| compound | space group | theory | remark | ΔE_mix vs. Pna21 AgAlSe₂ and Pna21 AgGaSe₂ [meV per atom] |
|---|---|---|---|---|
| Ag2AlGaSe4 | Pc | MS-B86bl | doubtful: it includes the strain energy of another functional's geometry | 1.533 |